MS-PBEl predicts that TiCoPtAl intermetallic (P4$_{2}$22, #93) has an average DOS within approximately ±0.4 eV of the Fermi level of 0.836 states/eV per atom. r2SCAN+D3(BJ) gives ZrNbSn$_{2}$S$_{8}$ (zirconium niobium tin sulfide) (Pm, #6) an average DOS within approximately ±0.4 eV of the Fermi level of 0.208 states/eV per atom. r2SCAN+SOC gives HfRh intermetallic (Pmma, #51) (constrained to the NbRh lattice) an average DOS within approximately ±0.4 eV of the Fermi level of 0.629 states/eV per atom. r2SCAN+SOC gives Ta$_{4}$Ru$_{2}$NiAl$_{9}$ intermetallic (P4mm, #99) ((001) biaxial strain, ε = -1.5%) an average DOS within approximately ±0.4 eV of the Fermi level of 0.618 states/eV per atom, a strain energy per atom of 4.055 meV atom⁻¹ and a half-trace of the in-plane stress tensor (compression negative) of -2.946 GPa. DFT (r2SCAN) gives ordered InGaSn$_{0.5}$Ge$_{0.5}$Se$_{3}$ (Amm2, #38) ((001) biaxial strain, ε = +1.5%) an average DOS within approximately ±0.4 eV of the Fermi level of 0.372 states/eV per atom, a strain energy per atom of 3.055 meV atom⁻¹ and a half-trace of the in-plane stress tensor (compression negative) of 1.260 GPa. DFT (r2SCAN) predicts that CrAg5 (Cmmm) (spins up-up-down) has an average DOS within approximately ±0.4 eV of the Fermi level of 0.258 states/eV per atom, a spin polarization near E$_{F}$ of -0.29 %, a largest on-site spin moment of 4.021 μB and a magnetic energy difference ΔE vs. the FM-start calculation of -6.484 meV per Cr atom. DFT (PBEsol) gives Mn2Pd3Al (P4mm) (spins alternating (110) planes) an average DOS within approximately ±0.4 eV of the Fermi level of 0.666 states/eV per atom, a largest on-site spin moment of 3.703 μB and an energy difference ΔE with respect to the ferromagnetically initialised state of 50.34 meV per Mn atom. WC gives ordered Cr$_{2}$Al$_{0.5}$Ga$_{0.5}$ (P4/nmm, #129) an average DOS within approximately ±0.4 eV of the Fermi level of 0.777 states/eV per atom. HSE06+D3(BJ) gives ordered NbTe$_{0.25}$S$_{1.75}$ (P3m1, #156) an average DOS within approximately ±0.4 eV of the Fermi level of 0.411 states/eV per atom. hybrid DFT (HSE06) predicts that ordered SrMg$_{0.25}$Zn$_{0.75}$Ge (Pmm2, #25) has an average DOS within approximately ±0.4 eV of the Fermi level of 0.157 states/eV per atom. DFT (PBEsol) predicts that Co$_{4}$Pd$_{4}$PtCu$_{4}$ intermetallic (I4/m, #87) has an average DOS within approximately ±0.4 eV of the Fermi level of 1.011 states/eV per atom, a spin polarization near E$_{F}$ of -62.80 % and a largest on-site spin moment of 1.833 μB. DFT (LDA) predicts that Ti$_{8}$NiZn$_{3}$ intermetallic (P4/mmm, #123) has an average DOS within approximately ±0.4 eV of the Fermi level of 0.937 states/eV per atom. SCAN gives Fe$_{3}$Si$_{4}$ (iron silicide) (C2/m, #12) (without spin polarization) an average DOS within approximately ±0.4 eV of the Fermi level of 0.790 states/eV per atom. DFT (LDA) gives CoPd2 (Immm) (spins up-up-down-down) an average DOS within approximately ±0.4 eV of the Fermi level of 1.284 states/eV per atom and a largest on-site spin moment of 2.024 μB. hybrid DFT (HSE06) gives AuSn intermetallic (Immm, #71) an average DOS within approximately ±0.4 eV of the Fermi level of 0.404 states/eV per atom. SCAN predicts that ordered SnS$_{0.2}$SeTe$_{0.8}$ (P3m1, #156) ((0001) biaxial strain, ε = +2%) has an average DOS within approximately ±0.4 eV of the Fermi level of 0.250 states/eV per atom. SCAN gives Sn$_{4}$P$_{5}$N$_{3}$ (R3, #146) an average DOS within approximately ±0.4 eV of the Fermi level of 0.200 states/eV per atom. rSCAN predicts that VTi2Si3C6 (P3m1) (at 4 GPa) has an average DOS within approximately ±0.4 eV of the Fermi level of 0.274 states/eV per atom. r2SCAN+rVV10 predicts that Ru$_{5}$Rh intermetallic (C2/m, #12) ((001) biaxial strain, ε = +2.4%) has an average DOS within approximately ±0.4 eV of the Fermi level of 0.913 states/eV per atom. DFT (r2SCAN) predicts that Pb$_{2}$CdSnTe$_{4}$ (lead cadmium tin telluride) (P$\bar{1}$, #2) (remark: doubtful) has an average DOS within approximately ±0.4 eV of the Fermi level of 0.114 states/eV per atom. AM05 gives Co3AgAu2Sb6 (R-3) an average DOS within approximately ±0.4 eV of the Fermi level of 0.674 states/eV per atom. GAM predicts that Ag$_{12}$Al$_{5}$Ga intermetallic (P$\bar{6}$2m, #189) has an average DOS within approximately ±0.4 eV of the Fermi level of 0.288 states/eV per atom. hybrid DFT (HSE06) predicts that Li (I4/mmm, #139) has an average DOS within approximately ±0.4 eV of the Fermi level of 0.401 states/eV per atom. SOGGA gives Ni5AgIn9 (P31m) (+2% biaxial strain in the (0001) plane) an average DOS within approximately ±0.4 eV of the Fermi level of 0.339 states/eV per atom. DFT (PBEsol) gives PtFe$_{6}$Ni$_{7}$ intermetallic (P4/mmm, #123) (remark: doubtful: the average over energy may be far from the value at the Fermi level itself, and can even change the other way) an average DOS within approximately ±0.4 eV of the Fermi level of 0.926 states/eV per atom. DFT (r2SCAN) gives CrAg$_{4}$ intermetallic (P$\bar{1}$, #2) an average DOS within approximately ±0.4 eV of the Fermi level of 0.359 states/eV per atom and a largest on-site spin moment of 3.652 μB. DFT (LDA) gives VFeNi$_{4}$ intermetallic (Cmmm, #65) an average DOS within approximately ±0.4 eV of the Fermi level of 1.150 states/eV per atom and a largest on-site spin moment of 1.346 μB. hybrid DFT (HSE06) predicts that YGa$_{3}$ intermetallic (I4/mmm, #139) has an average DOS within approximately ±0.4 eV of the Fermi level of 0.403 states/eV per atom. DFT (PBEsol) predicts that Hf$_{3}$Cr$_{2}$In$_{3}$ intermetallic (Immm, #71) (↑↓↑↓ spin stacking of (010) planes) has an average DOS within approximately ±0.4 eV of the Fermi level of 0.875 states/eV per atom, a largest on-site spin moment of 2.527 μB and a ΔE vs. ferromagnetic start of -55.19 meV per Cr atom. DFT (PBEsol) predicts that Co$_{4}$CuSe$_{8}$ (cobalt copper selenide) (F$\bar{4}$3m, #216) ((111) biaxial strain, ε = +0.5%) has an average DOS within approximately ±0.4 eV of the Fermi level of 0.545 states/eV per atom, a strain energy per atom of 0.199 meV atom⁻¹ and a half-trace of the in-plane stress tensor (compression negative) of 0.424 GPa. SG4 predicts that YCu2Bi2Te2O4 (I4/mmm) has an average DOS within approximately ±0.4 eV of the Fermi level of 0.159 states/eV per atom. DFT (PBEsol) gives MoAsP (Pca2$_{1}$, #29) ((001) biaxial strain, ε = -1%) an average DOS within approximately ±0.4 eV of the Fermi level of 0.236 states/eV per atom, a strain energy per atom of 3.283 meV atom⁻¹ and a half-trace of the in-plane stress tensor (compression negative) of -3.465 GPa.